Simulation summary

Tl2ClBr in P4/mmm by PBEsol => volume 34 Å³ per atom